DFT results

the gas-phase dissociative electron attachment e⁻ + Ge(O)Me2 → GeMe2 + O⁻ was studied in CCSD(T)//ωB97X-D3(BJ) (remark: not checked against measurements; a structure keeps a stray imaginary mode), where its thermochemical threshold energy at 0 K equals 3.47 eV.
Within LAK on r²SCAN geometries, bulk InAs (F-43m) in which 3.12% of the indium sites are occupied by magnesium (impurity density 5.6×10²⁰ cm⁻³) (neutral dopants in a periodic supercell, lattice constants fixed at the undoped r2SCAN+rVV10 values, without SOC) (remark: not checked against measurements) is found to have a calculated band gap of the undoped host of 0.588 eV.
thermal ALD of Ru on Ru(0001) from alternating pulses of (η5-C5H5)Ru(CO)2(C2H5) and H₂O (doses: 10 Pa for 2 s then 100 Pa for 10 s, with 5 s purges) was studied in a mean-field microkinetic model on RPBE//rev-vdW-DF2 (worse than guessing on published processes) (remark: this model missed its lab check; the model has no sink for the precursor's carbon, so any that stays limits growth), where its lowest temperature of the ALD window (scanned from 50 to 400 °C) equals 350 °C.
Within PBEsol on r²SCAN geometries, Si diffusion by exchange with a vacancy in niobium [Im3̄m, no. 229] (occupying the Nb lattice site, associated with a missing Nb atom) (remark: the same calculation in r2SCAN missed its lab check on differences between solutes) is found to have an activation energy of diffusion with equilibrium vacancies of 3.30 eV and an activation energy of diffusion at a fixed vacancy concentration of 0.44 eV.
Within r²SCAN, Ni solute atom at an Mo lattice site, coherent TB on (112), in molybdenum [Im3̄m, no. 229] is found to have a Bader charge of Ni (on the site nearest the fault plane) of -0.48 e, a distance from Ni to its nearest atom (on the site nearest the fault plane) of 2.718 Å, a Bader charge of Ni (far from the fault) of -0.45 e, a distance from Ni to its nearest atom (far from the fault) of 2.728 Å and a relaxation volume (far from the fault) of -4.1 Å³.
Within r²SCAN, an unsaturated bond on a Ge atom bonded to three other Ge atoms, close to the interface of HfO₂ on Ge(001) (0.7 Å into the Ge from interface 2, the lower (001) face of Ge against HfO2, total charge 0, reaction: Ge• + H2 → Ge-H + H) (remark: one path at one site in one model; the released atom ends up bonded, not free; an end point may not be fully relaxed; more than one step, with one saddle converged; not checked against measurements) is found to have a forward barrier of 0.88 eV.
Within CCSD(T)//ωB97X-D3(BJ), gaseous c-C4F6 (name: hexafluorocyclobutene) (remark: not checked against measurements) is found to have an anion vertical detachment energy of 2.03 eV.
A Ga atom (bonded to 5 O; 3.06 Å from the defect) at interstitial H (charge +1; as a hydroxyl; nearest metals Ga at 2.5 Å, Ga at 2.7 Å, Ga at 2.8 Å, Ga at 2.8 Å and Ga at 2.8 Å) in am-Ga₂O₃ was studied in r²SCAN (remark: not checked against measurements; a learned potential made the glass; without the cell's charged background, about 0.2 eV higher per unit of positive charge; with the core hole its sign may differ), where its initial-state Ga 1s binding-energy shift (relative to its element's mean in the defect-free film) equals 0.04 eV and its initial-state Ga 1s binding-energy shift (relative to the same atom without the defect) equals 0.17 eV.